First-principles data

DFT (r2SCAN) gives an O atom (bonded to 1 In, 1 Ga and 2 Zn; 2.70 Å from the defect) at interstitial H (charge -1; as H on metal; nearest metals Zn at 1.6 Å, In at 2.1 Å, Zn at 2.1 Å, Ga at 3.0 Å and In at 3.2 Å) in amorphous InGaZnO4 of low density (4.75 g/cm³) (remark: not checked against measurements; a learned potential made the glass; usually not the lowest form at this charge; without the cell's charged background, about 0.2 eV higher per unit of positive charge; with the core hole its sign may differ) an O 1s BE shift (initial state only) vs. mean O BE of the defect-free film of 0.04 eV and an initial-state contribution to the O 1s binding energy shift, referenced to the same atom with no defect present of -0.29 eV.